First-principles data

WZrSi2 (P21/m, no. 11), lattice parameters set to WTiSi2 values / HSE06 hybrid DFT / density of states within about 0.2 eV of the Fermi level: 0.201 states/eV per atom